{"formula": "Pnma SrZrO3(010) on Fd-3m ZnRh2O4(100)", "xc": "r2SCAN+rVV10 with HSE06 band edges", "hole barrier from the film into the substrate [eV]": -0.316, "electron barrier from the substrate into the film [eV]": 2.05}
{"formula": "Sr₃BiN(100) [Pm3̄m]/WO₃(001) [P4/nmm] heterojunction", "xc": "r2SCAN+rVV10 with HSE06 band edges", "hole barrier from the film into the substrate [eV]": 1.86, "electron barrier from the substrate into the film [eV]": 0.925}
{"formula": "ErMg(111) [Pm3̄m] contact to ThCu₂P₂(0001) [P3̄m1]", "xc": "r2SCAN+rVV10 with HSE06 band edges", "remark": "this method failed a lab check: a barrier's change between two metals on one substrate; 4f levels left out", "Schottky barrier Φn [eV]": -0.127, "Schottky barrier Φp [eV]": 0.476}
{"formula": "1L-WSSe/1L-In2Se3-tet", "xc": "r2SCAN+rVV10 with HSE06 band edges", "remark": "this method failed a lab check: barrier for holes", "hole barrier from the bottom layer into the top layer [eV]": -0.245}
{"formula": "SrF₂(110) [Fm3̄m] with an Ag(110) [Fm3̄m] overlayer, fit 4", "xc": "r2SCAN+rVV10", "remark": "this method failed a lab check: work of separation", "ideal work of separation (W_sep) [J m-2]": 0.451}
{"formula": "PrScO₃(101) [Pnma]/Ge(100) [Fd3̄m] heterojunction, fit 3", "xc": "r2SCAN+rVV10 with HSE06 band edges", "remark": "4f levels left out", "hole barrier from the film into the substrate [eV]": -3.10, "electron barrier from the substrate into the film [eV]": 2.29}
{"formula": "Na₂PtO₂(001) [Immm]/GaAs(110) [F4̄3m] heterojunction", "xc": "r2SCAN+rVV10 with HSE06 band edges", "hole barrier from the film into the substrate [eV]": 0.413, "electron barrier from the substrate into the film [eV]": 2.30}
{"formula": "AlₓGa₁₋ₓAs (x = 0.5)/GaAs₁₋ₓSbₓ (x = 0.125) heterojunction on a (001) GaAs substrate", "xc": "HSE06 with spin–orbit coupling", "electron barrier from the first layer into the second layer [eV]": -0.394, "hole barrier from the first layer into the second layer [eV]": -0.506, "theoretical band gap of the first layer [eV]": 1.96, "theoretical band gap of the second layer [eV]": 1.06}